DFT results

crystal, system, method, d(N–N) at the defect [Å], shortest Si–N bond length at the defect [Å]
gallium(III) nitride (GaN), "pair made of the nitrogen self-interstitial and silicon on the gallium site, defect charge +1, Cs point symmetry", PBEsol at r2SCAN's lattice, 1.346, 1.711